Crystal	Space group	System	Theory	Remark	Net magnetic moment [μB per atom]
CmSi2	I41/amd	-	GGA-PBEsol	-	2.09
Pd9Mn7	I4/mmm, No. 139	+2.4% biaxial strain in the (110) plane, other dimensions held	GGA-PBEsol	not the ground state	1.96
CoW2Ta2	I4/mmm, No. 139	-	r2SCAN+rVV10	not the ground state	0.35
HoY2O4I	P4/mmm	on the lattice of HoBi2O4I	mBEEF	-	0.50